DFT-HSE06 run on MgMnCu2S4 (100) surface (I-42m, no. 121), 5.3 Å slab finished: valence band maximum below the vacuum level = 5.8 eV
r2SCAN+SOC run on Pb3SnS4 (010) surface (C2/m, no. 12), 8.3 Å slab finished: valence band maximum below the vacuum level = 4.7 eV
DFT-r2SCAN run on ordered Hf0.25Zr0.75N (C2/m, no. 12), carbon at the nitrogen position (next to 1 Hf and 5 Zr), x_C = 25% finished: unit-cell parameter a = 10.80 Å, cell parameter along the b axis = 3.248 Å, c-axis length = 5.643 Å, average distance from the impurity site to the 6 nearest atoms = 2.285 Å, per-atom volume change ΔV/V0 = 2.145 %
DFT-r2SCAN run on Bi2MoO6 (C2/m) finished: D_calc = 8.180 g/cc, average nearest-neighbor distance = 2.038 Å, unit-cell parameter a = 16.09 Å, cell parameter along the b axis = 3.817 Å, c-axis length = 8.253 Å, β angle of the conventional unit cell = 102.3 deg; vs measured: Bi2MoO6 (γ, koechlinite, Pca21): density = 8.25 g/cm³ (X-ray density)
DFT-r2SCAN run on LaPdAg2In4 (R-3m, no. 166) finished: volume per atom = 23 Å^3/atom
DFT (LDA) run on AuSb (Pnma), In substituting for Sb, 1 in 16 (remark: doubtful: it includes the strain energy of another functional's geometry) finished: substitutional energy = -0.4 eV
DFT-r2SCAN run on Hf2NbZr3GeSi2 (Amm2, no. 38) (remark: doubtful: the cell and its end members may not have kept one structure) finished: mixing enthalpy with respect to P-62m Hf3Zr3GeSi2 and P-62m Nb3Zr3GeSi2 = -12.22 meV per atom
DFT-r2SCAN run on Hf2ZrCu5 (I4/mmm, no. 139) finished: density of electronic states g(E) within roughly 0.4 eV on either side of the Fermi level = 0.557 states/eV per atom, mixing enthalpy with respect to P4/mmm Zr3Cu5 and P4/mmm Hf3Cu5 = -1.656 meV per atom
HSE06+D3 run on ScSeCl (Pmmn, no. 59), 2D sheet, 3-layer-thick film finished: computed direct gap Eg,dir = 2.467 eV, hole effective mass (harmonic mean over directions) = 0.357 m0
BEEF-vdW run on MgRuGa2 (010) surface (P21/c, no. 14), 11.1 Å slab finished: work function = 4.7 eV
DFT-r2SCAN run on K2MnCl4Br2 (I4/mmm), Re substituting for Mn, 1 in 4 finished: total magnetic moment per cell = 12 Bohr magnetons, largest single-site spin moment (m_max) = 3.068 Bohr magnetons
mBEEF run on PdAsS (P213), Te substituting for S, 1 in 8 finished: density of electronic states g(E) within roughly 0.4 eV on either side of the Fermi level = 0.408 states/eV per atom
DFT-HSE06 run on AgCu2SbS4 (I-42m, no. 121), neutral silver vacancy, simulation box of 32 atoms finished: computed occupied-unoccupied gap = 0.000 eV
DFT-r2SCAN run on FeRh4 (101) surface (I4/mmm, no. 139), 7.9 Å slab (remark: not the ground state; doubtful) finished: average nearest-neighbor distance = 2.549 Å, film thickness (nucleus to nucleus) = 7.222 Å, minimum distance between any two atoms = 2.498 Å
optB88-vdW run on La2Cu2O5 (Pbam, no. 55) finished: density of electronic states g(E) within roughly 0.4 eV on either side of the Fermi level = 0.249 states/eV per atom
r2SCAN-L run on Sc2AlN3 (Pmmn, no. 59), gallium at the scandium position (site 2 of 2), 1 of 16 replaced (remark: doubtful: it includes the strain energy of another functional's geometry) finished: substitutional energy = 4.0 eV
optB88-vdW run on TiS2 (I41/amd), Te substituting for Ti, 1 in 8 (remark: doubtful: it includes the strain energy of another functional's geometry) finished: substitutional energy = 4.6 eV
rVV10 run on HgO (P3221), Pb substituting for Hg, 1 in 12 finished: computed largest gap near EF = 0.832 eV, computed occupied-unoccupied gap = 0.832 eV; vs measured: undoped HgO (montroydite, Pnma): band gap = 1.9 eV
DFT-HSE06 run on Hf4ZrC5 (I4/m), (001) surface, 9.2 Å film (remark: doubtful: it includes the strain energy of another functional's geometry) finished: E_surf = 1.9 J m⁻²
DFT-HSE06 run on inverse perovskite Ba3PbO, arsenic at the lead position, 1 of 7 replaced finished: computed occupied-unoccupied gap = 0.000 eV
r2SCAN+rVV10 run on LaScNiS3 (P21/m), (010) surface, 3.7 Å film finished: E_vac − E_CBM = 3.1 eV
DFT-HSE06 run on La2ScTe2S2 (100) surface (I4/mmm, no. 139), 7.2 Å slab (remark: doubtful: it includes the strain energy of another functional's geometry) finished: E_surf = 0.5 J m⁻²
GFN1-xTB (tight binding) run on Nb3S4 (P63/m, no. 176), iridium at the niobium position, 1 of 12 replaced finished: density of electronic states g(E) within roughly 0.4 eV on either side of the Fermi level = 0.956 states/eV per atom
PET-OMat-S (machine-learned potential) run on Cu3Sn (311) surface (Pm-3m, no. 221), 10.3 Å slab finished: E_surf = 1.0 J m⁻²
DFT-PBEsol run on Hf2CSb (R-3m, no. 166) finished: lowest ω_opt(Γ) (< 0 if imaginary) = 89.15 1/cm
DFT-HSE06 run on Pb2CdTe3 (001) surface (Immm, no. 71), 6.6 Å slab finished: valence band maximum below the vacuum level = 4.4 eV
r2SCAN+rVV10 run on ilmenite-type NaMnCl3 (10-11) surface, 10.8 Å slab (remark: doubtful: it includes the strain energy of another functional's geometry) finished: E_surf = 0.4 J m⁻²
DFT-r2SCAN run on YRh2Ga2 (Cmme) finished: density of electronic states g(E) within roughly 0.4 eV on either side of the Fermi level = 0.477 states/eV per atom
optB88-vdW run on YAgSe2 (11-20) surface (P-3m1, no. 164), 12.1 Å slab finished: E_vac − E_CBM = 3.9 eV
r2SCAN+D3(BJ) run on SbSeO (C2), sheet, 3 layers finished: electron effective mass m* = 0.68 m0
DFT-HSE06 run on BeO (0001) surface (P63/m, no. 176), 8.3 Å slab finished: valence band maximum below the vacuum level = 8.6 eV
DFT-HSE06 run on Zr2Ti3N5 (Immm), (010) surface, 8.8 Å film finished: density of electronic states g(E) within roughly 0.2 eV on either side of the Fermi level = 0.459 states/eV per atom